With DD-PBE0, we obtain for the O-site F dopant in amorphous InGaZnO (In/Ga/Zn = 4/2/3) (at the oxygen site whose three bonds to indium measured 2.05, 2.10 and 2.11 Å before defect formation) (remark: a learned potential made the glass; not checked against measurements; one site in one model) a (+/−) level's depth below the conduction band minimum of -0.33 eV. With r²SCAN+rVV10, we obtain for the etch step CF4(g) → CF3 (on 1 Ni) + F (on 1 Si) (CF4 breaking its C-F bond) on NiSi (bare (010) surface, Pnma, b = shortest axis) (periodic surface cell, 1.13 nm² in area) (remark: the surface is metastable, as it has a lower form) a difference in zero-point energy between the transition state and the adsorbed state (TS minus adsorbed) of -0.05 eV, a change in zero-point energy from the separated reactants to the transition state of -0.04 eV, a ΔZPE_ads (before reaction) of 0.01 eV and a zero-point correction to ΔE_r, infinitely separated reactants to product of -0.03 eV. With HSE06 ΔSCF on r²SCAN+rVV10 geometries, we obtain for a surface Al atom (bonded to 3 N, and to C of the adsorbate; level with the adsorbate-free surface's top heavy atom; one of 2 alike) beside intact adsorbed RuCp2 on pristine AlN (101̄0) facet (adsorbate coverage of 1.08 per nm²) (remark: its lab check passed, but had no case like this; partly dissociated, with a bond stretched by over 18%) an Al 2p3/2 binding energy shift relative to the substrate peak of 0.44 eV. With r²SCAN molecular dynamics, we obtain for the recoil ejection of SiF2 from the surface of α-quartz SiO2(0001) with 9.7 F per nm² (individual trajectory after a 17.83 eV surface-normal kick toward the vacuum on SiF₂ as a whole, linked to the slab by 2 Si–O bonds, its Si located 1.29 Å below the uppermost atom, 1.44 nm² cell at 0 K) (remark: may be off, as the trajectory didn't conserve energy well) a kinetic energy of SiF₂ along the surface normal at t = 7.5 fs of 15.13 eV, a kinetic energy of SiF₂ along the surface normal at t = 16.46 fs of 10.20 eV, a kinetic energy of SiF₂ along the surface normal at t = 26.15 fs of 5.85 eV, a kinetic energy of SiF₂ along the surface normal at t = 42.21 fs of 1.57 eV, a kinetic energy of SiF₂ along the surface normal at t = 79.44 fs of 0.30 eV and a kinetic energy of SiF₂ along the surface normal at t = 157.06 fs of 0.12 eV.